Task: estimate the PBEsol ΔSCF on HSE06 geometries result for a Zr atom (bonded to 6 O at 1.97 to 2.23 Å; 2.4 Å from the defect's centre; 3.8 Å into the orthorhombic Hf0.5Zr0.5O2 from the interface) at an O vacancy (charge +2; 5.9 Å into the orthorhombic Hf0.5Zr0.5O2 from the interface) in a stack of layer of (100)-oriented o-Hf0.5Zr0.5O2 with an amorphous SiO2 underlayer (remark: atoms' shifts narrowly missed their lab check; one small model of the interface; the alloy is an ordered stand-in).
Answer: core-level Zr 3d binding-energy shift (relative to the same atom without the defect) 0.18 eV, initial-state part of the Zr 3d shift (relative to the same atom without the defect) 0.16 eV and final-state (screening) part of the Zr 3d shift (relative to the same atom without the defect) 0.02 eV

Task: estimate the PBEsol ΔSCF on r2SCAN geometries result for La on Zr's site next to interstitial H in HfZrO4 (Pc) (polar orthorhombic phase, Hf and Zr in alternate (001) planes, charge -2, atom: Zr with 7 O at 2.10 to 2.34 Å and 1 H at 2.12 Å, 2.1 Å from the defect) (remark: such values missed their lab check, which had only other elements).
Answer: core-level Zr 3d binding-energy shift (relative to the perfect crystal) -0.40 eV

Q: What does HSE06 ΔSCF on r2SCAN geometries give for Ti on Al's site next to Zr on Al's site in wurtzite AlN (P63mc) (charge -2, atom: Zr with 5 N at 2.09 to 2.62 Å and 1 Ti at 2.60 Å, part of the defect) (remark: such values missed their lab check, which had only other elements)?
A: The core-level Zr 3d binding-energy shift (relative to Zr on Al's site at charge +1) is -4.95 eV.

Q: What does HSE06 ΔSCF give for a Zr atom (bonded to 7 O at 1.97 to 2.55 Å; 2.8 Å from the defect's centre; 2.9 Å into the amorphous ZrO2 from the interface) at interstitial H (charge +1; 4.6 Å into the amorphous ZrO2 from the interface) in a stack of amorphous ZrO2 on amorphous SiO2 (remark: atoms' shifts narrowly missed their lab check; one small model of the interface)?
A: The core-level Zr 3d binding-energy shift (relative to the mean line inside the amorphous ZrO2 without the defect) is 0.16 eV.

Q: What does HSE06 ΔSCF on r2SCAN geometries give for a complex of substitutional Nb on the Hf site and substitutional Zr on the Hf site in monoclinic HfO2 (charge +1, atom: Zr with 7 O at 2.04 to 2.25 Å, part of the defect) (remark: such values missed their lab check, which had only other elements)?
A: The core-level Zr 3d binding-energy shift (relative to Zr on Hf's site at charge 0) is 0.27 eV.

Q: What does PBEsol ΔSCF on HSE06 geometries give for a Zr atom (bonded to 1 H at 2.01 Å and 7 O at 2.08 to 2.48 Å; bonded to the added H; 4.9 Å into the amorphous ZrO2 from the interface) at interstitial H (charge -1; 5.2 Å into the amorphous ZrO2 from the interface) in a stack of all-amorphous ZrO2-on-Al2O3 stack (remark: atoms' shifts narrowly missed their lab check; one small model of the interface; includes a wider rearrangement of the stack)?
A: The core-level Zr 3d binding-energy shift (relative to the mean line inside the amorphous ZrO2 without the defect) is -0.45 eV, the initial-state part of the Zr 3d shift (relative to the mean line inside the amorphous ZrO2 without the defect) is -0.32 eV and the final-state (screening) part of the Zr 3d shift (relative to the mean line inside the amorphous ZrO2 without the defect) is -0.13 eV.

Task: estimate the HSE06 ΔSCF on r2SCAN geometries result for C on O's site next to Zr on Al's site in alpha-Al2O3 (R-3c) (charge +1, atom: Zr with 5 O at 1.98 to 2.22 Å and 1 C at 2.16 Å, part of the defect) (remark: such values missed their lab check, which had only other elements).
Answer: core-level Zr 3d binding-energy shift (relative to Zr on Al's site at charge +1) -1.15 eV

Task: estimate the HSE06 ΔSCF on r2SCAN geometries result for a complex of substitutional C on the O site and substitutional Cl on the O site in monoclinic ZrO2 (P2_1/c) (charge +3, on the O site with 3 Zr at 2.05 to 2.16 Å, atom: Zr with 5 O at 2.04 to 2.21 Å, 1 Cl at 2.45 Å and 1 C at 2.52 Å, 2.2 Å from the defect) (remark: such values missed their lab check, which had only other elements).
Answer: core-level Zr 3d binding-energy shift (relative to the perfect crystal) 0.18 eV